| formula | system | method | remark | result |
|---|---|---|---|---|
| Zn at the Cu(111)/TiN(111) coincidence interface with Ti-terminated TiN | one impurity atom per 0.66 nm², near-coincidence match of 4:3 surface cells, in-plane rotation 30°, misfit accommodated by straining TiN -2.4% and -2.4% | RPBE | the same calculation in r2SCAN missed its lab check; an idealized interface, with no sites tried inside the TiN; the conductor would break within itself first | Rice-Wang change in the work of separation per solute atom (negative if embrittling) (solute on the TiN fracture surface) -0.09 eV |
| Cu at the metal/ceramic-type coincidence boundary joining Rh(111) to the Si-terminated (111) face of 3C-SiC | one impurity atom per 0.75 nm², near-coincidence match of 4:3 surface cells, in-plane rotation 30°, misfit accommodated by straining SiC 0.7% and 0.7% | r2SCAN | this method missed its lab check; an idealized interface, with no sites tried inside the SiC; the conductor would break within itself first | Rice-Wang change in the work of separation per solute atom (negative if embrittling) (solute on the Rh fracture surface) -0.15 eV; change in the work of separation per area (solute on the Rh fracture surface) -0.03 J/m² |
| interstitial O at the coincidence interface of B20 CoSi(001) with Ti(0001) | areal solute density 1/1.15 nm⁻², commensurate 6:15 surface cells, θ = 0°, ε(Ti) = 3.4%, -0.5% | RPBE | the same calculation in r2SCAN missed its lab check; an idealized interface, with no sites tried inside the Ti; the partner has distorted; the interface was relaxed in a higher electronic state; the conductor would break within itself first | Rice-Wang change in the work of separation per solute atom (negative if embrittling) (solute on the CoSi fracture surface) 1.74 eV |
| F impurity at the coincidence interface of (110)-oriented Mo and (0001)-oriented Ru | areal solute density 1/1.05 nm⁻², commensurate 15:16 surface cells, θ = 24.7°, ε(Ru) = 3%, 0.9% | RPBE | the same calculation in r2SCAN missed its lab check; an idealized interface, with no sites tried inside the Ru | Rice-Wang change in the work of separation per solute atom (negative if embrittling) (solute on the Ru fracture surface) -2.88 eV |
| S substituting for Ni at the (111) twin boundary in MnP-type NiSi | one solute atom per 1.14 nm² | RPBE | not checked against measurements; the cut leaves faces that lie above the crystal's plain ones | Rice-Wang change in the work of separation per solute atom (negative if embrittling) (solute at its most stable site on either fracture surface) -2.81 eV |
| O interstitial at the coincidence-lattice interface between tetragonal MoSi$_{2}$(110) and Si-terminated 3C-SiC(111) | one impurity atom per 0.71 nm², near-coincidence match of 4:9 surface cells, in-plane rotation 0.1°, misfit accommodated by straining SiC -2% and -2.3% | RPBE | the same calculation in r2SCAN missed its lab check; an idealized interface, with no sites tried inside the SiC; includes a transfer of charge that parted faces wouldn't have | Rice-Wang change in the work of separation per solute atom (negative if embrittling) (solute on the SiC fracture surface) -1.16 eV |
| Re solute at the Σ9(221)[1$\bar{1}$0] STGB in bcc Mo | solute concentration at the boundary of 1 atom/0.89 nm² | PBEsol | only its sign in r2SCAN was checked against measurements | Rice-Wang change in the work of separation per solute atom (negative if embrittling) (solute at its most stable site on either fracture surface) 0.31 eV |
| Si in place of Al at the Σ = 5 (310) symmetric tilt grain boundary (tilt axis [001]) in θ-CuAl$_{2}$ | solute concentration at the boundary of 1 atom/0.91 nm² | RPBE | not checked against measurements | Rice-Wang change in the work of separation per solute atom (negative if embrittling) (solute left where the cleavage finds it) -0.04 eV |
| O at the Σ5 (210)[001] symmetric tilt grain boundary in bcc W | one solute atom per 0.90 nm² | RPBE | only its sign in r2SCAN was checked against measurements | Rice-Wang change in the work of separation per solute atom (negative if embrittling) (solute at its most stable site on either fracture surface) -2.46 eV |
| Re at the coincidence interface of Cu(111) with β-Si3N4(0001) | one solute atom per 0.50 nm², matched at 9:1 surface cells, rotated by 0°, Si3N4 strained by -0.3% and -0.3% | r2SCAN | this method missed its lab check; an idealized interface, with no sites tried inside the Si3N4; the conductor would break within itself first; the fracture surfaces are metastable | Rice-Wang change in the work of separation per solute atom (negative if embrittling) (solute on the Cu fracture surface) 0.57 eV; change in the work of separation per area (solute on the Cu fracture surface) 0.18 J/m² |
| W solute at the (20$\bar{2}$1)[1$\bar{2}$10] symmetrical tilt grain boundary in hcp Ru | solute concentration at the boundary of 1 atom/0.72 nm² | r2SCAN | only its sign was checked against measurements; the host has moments that may be an artifact | Rice-Wang change in the work of separation per solute atom (negative if embrittling) (solute at its most stable site on either fracture surface) -0.20 eV; change in the work of separation per area (solute at its most stable site on either fracture surface) -0.04 J/m² |
| N impurity at the coincidence interface of (111)-oriented Rh and (0001)-oriented Ti | areal solute density 1/1.00 nm⁻², commensurate 16:13 surface cells, θ = 13.9°, ε(Ti) = 1.6%, 1.6% | PBEsol | the same calculation in r2SCAN missed its lab check; an idealized interface, with no sites tried inside the Ti; a lower, rearranged form isn't counted; the conductor would break within itself first | Rice-Wang change in the work of separation per solute atom (negative if embrittling) (solute on the Rh fracture surface) 1.29 eV |
| sulfur at the Σ9 (221)[1$\bar{1}$0] symmetric tilt grain boundary in fcc rhodium | solute concentration at the boundary of 1 atom/0.87 nm² | RPBE | only its sign in r2SCAN was checked against measurements | Rice-Wang change in the work of separation per solute atom (negative if embrittling) (solute at its most stable site on either fracture surface) -1.88 eV |
| P substituting for Co at the Σ9 (221)[1-10] symmetric tilt grain boundary in fluorite CoSi2 | solute concentration at the boundary of 1 atom/1.27 nm² | RPBE | not checked against measurements | Rice-Wang change in the work of separation per solute atom (negative if embrittling) (solute at its most stable site on either fracture surface) -1.59 eV |
| S-for-Si substitution at the Ru(0001)/Si-terminated CoSi$_{2}$(111) CSL interface | areal solute density 1/0.86 nm⁻², commensurate 7:13 surface cells, θ = 5.2°, ε(Ru) = 2%, 2% | PBEsol | the same calculation in r2SCAN missed its lab check; an idealized interface, with no sites tried inside the Ru; the conductor would break within itself first | Rice-Wang change in the work of separation per solute atom (negative if embrittling) (solute on the CoSi2 fracture surface) -1.32 eV |
| C at the Σ7 (321)[-111] symmetric tilt grain boundary in fcc Ir | one solute atom per 0.83 nm² | r2SCAN | only its sign was checked against measurements | Rice-Wang change in the work of separation per solute atom (negative if embrittling) (solute at its most stable site on either fracture surface) -1.16 eV; change in the work of separation per area (solute at its most stable site on either fracture surface) -0.22 J/m² |